zinc-blende AlP (space group F4̄3m, #216), C replacing Al by DD-RSH-CAM (remark: a lower state may be missing; this method missed its lab check on levels) → zero phonon line (hole capture at charge 0) 1.83 eV, relaxation energy (hole capture at charge 0) 0.23 eV, mean phonon energy (hole capture at charge 0) 46 meV, lower bound on the Huang Rhys factor (hole capture at charge 0) 5.1, classical barrier to nonradiative capture (hole capture at charge 0) 2.78 eV, emission peak if radiative (hole capture at charge 0) 1.60 eV